Calculated properties

* Sc3ZnGa2 (P-3m1): DFT (r2SCAN) reflectance (450 nm) 53 %, reflectance (550 nm) 56 %, reflectance (633 nm) 58 %, reflectance (650 nm) 58 %
* monoclinic RbCe2SbS8 (Cm): r2SCAN+rVV10 band centre from the valence band top (filled shells, Sb 5s) -7.80 eV, electrons per atom (filled shells, Sb 5p) 2.4, electrons per atom (filled shells, S 3p) 4.4, band centre from the valence band top (filled shells, S 3p) -2.07 eV